Simulation summary

rhombohedral ScCuO2, Gd_Sc, on 1 of 7 sublattice sites by DFT-PBEsol → total spin magnetic moment of the cell 7 μ_B, maximum atom-resolved spin moment 6.748 μ_B
tetragonal Cr2 Pd1 Te4 in I41/amd, neutral Pd_Te, 28-atom simulation cell by HSE03 → total spin magnetic moment of the cell 25.28 μ_B, maximum atom-resolved spin moment 3.458 μ_B
3R β-CuCNS in R3m, Ga_C, on 1 of 8 sublattice sites by r²SCAN+rVV10 → total spin magnetic moment of the cell 0.980 μ_B, maximum atom-resolved spin moment 0.205 μ_B
trigonal I1 O6 Pb1 Sc1 in P312, neutral H_i, 27-atom simulation cell by optB88-vdW → total spin magnetic moment of the cell 1 μ_B, maximum atom-resolved spin moment 0.169 μ_B
L12-ordered CrPt3, Sb_Cr, on 1 of 8 sublattice sites by DFT-HSE06 (remark: doubtful) → total spin magnetic moment of the cell 24.21 μ_B
paratellurite (TeO2), Ga_Te, on 1 of 8 sublattice sites by DFT (LDA) (remark: doubtful) → total spin magnetic moment of the cell 0.128 μ_B, maximum atom-resolved spin moment 0.013 μ_B
tetragonal Mn1 Sn2 in I4/mcm by HSE03 (remark: doubtful) → total spin magnetic moment of the cell 26.42 μ_B
Ruddlesden–Popper Sr3Ti2O7 in I4/mmm, In_Ti, on 1 of 8 sublattice sites by WC (remark: doubtful: the moment doesn't fit the electron count, so bands are partly filled on this k-mesh) → total spin magnetic moment of the cell 0.779 μ_B, maximum atom-resolved spin moment 0.084 μ_B
As2OS2 in P1, neutral As vacancy (site 4 of 4), 30-atom cell by r²SCAN+rVV10 → total spin magnetic moment of the cell 1 μ_B, maximum atom-resolved spin moment 0.136 μ_B
Sr2HfPtO6 in C2/m, In substituting for Hf, 1 in 4 by DFT-PBEsol (remark: doubtful) → total spin magnetic moment of the cell 0.296 μ_B, maximum atom-resolved spin moment 0.032 μ_B
MgTl2SnS4 in I-42m, Sb substituting for Sn, 1 in 4 by r²SCAN+rVV10 → total spin magnetic moment of the cell 1 μ_B, maximum atom-resolved spin moment 0.155 μ_B
WMo3Se8 in P-6m2, Sb substituting for W, 1 in 4 by r²SCAN+D3(BJ) → total spin magnetic moment of the cell 1 μ_B, maximum atom-resolved spin moment 0.213 μ_B
wurtz-kesterite Cu2ZnSiS4, Bi_Si, on 1 of 4 sublattice sites by optB86b-vdW (remark: doubtful: the moment doesn't fit the electron count, so bands are partly filled on this k-mesh) → total spin magnetic moment of the cell 0.801 μ_B, maximum atom-resolved spin moment 0.079 μ_B
Mg2SnSiN4 in P21, C substituting for N (site 4 of 4), 1 in 16 by DFT-r2SCAN → total spin magnetic moment of the cell 1 μ_B, maximum atom-resolved spin moment 0.452 μ_B
orthorhombic Al4 C1 O4 in Cmc21, Ni_Al (site 2 of 3), on 1 of 24 sublattice sites by DFT-PBEsol → total spin magnetic moment of the cell 3 μ_B, maximum atom-resolved spin moment 1.705 μ_B
MgTiF6 in Fm-3m, Bi substituting for Mg, 1 in 4 by WC → total spin magnetic moment of the cell 1 μ_B, maximum atom-resolved spin moment 0.297 μ_B
orthorhombic Al1 O3 Y1 in Pnma, C_O (5-fold site), on 1 of 24 sublattice sites by AM05 → total spin magnetic moment of the cell 2 μ_B, maximum atom-resolved spin moment 1.098 μ_B
NaGeSbO5 in C2/c, Al substituting for Ge, 1 in 6 by optB88-vdW → total spin magnetic moment of the cell 0.988 μ_B, maximum atom-resolved spin moment 0.137 μ_B
MgZn2Se2Te in Imm2, Bi substituting for Mg, 1 in 5 by DFT-PBEsol → total spin magnetic moment of the cell 1 μ_B, maximum atom-resolved spin moment 0.262 μ_B
Li2MgGeTe4 in I-4, I substituting for Te, 1 in 16 by AM05 → total spin magnetic moment of the cell 0.999 μ_B, maximum atom-resolved spin moment 0.201 μ_B
tetragonal C2 Si1 Ti1 in P-4m2, B_C, on 1 of 16 sublattice sites by DFT-PBEsol → total spin magnetic moment of the cell 1 μ_B, maximum atom-resolved spin moment 0.279 μ_B
monoclinic Cs2 Pb2 S1 Te2 in C2/m, neutral Pb_S, 28-atom simulation cell by DFT-PBEsol → total spin magnetic moment of the cell 2 μ_B, maximum atom-resolved spin moment 0.646 μ_B
monoclinic wolframite-type CuWO4 in P2/c, Y_W, on 1 of 4 sublattice sites by GAM (remark: not the ground state; doubtful: the moment doesn't fit the electron count, so bands are partly filled on this k-mesh) → total spin magnetic moment of the cell 2.055 μ_B, maximum atom-resolved spin moment 0.650 μ_B
Ba5Nb4O15 in P-3m1, Sc substituting for Nb (3-fold site), 1 in 4 by DFT (LDA) → total spin magnetic moment of the cell 2 μ_B, maximum atom-resolved spin moment 0.551 μ_B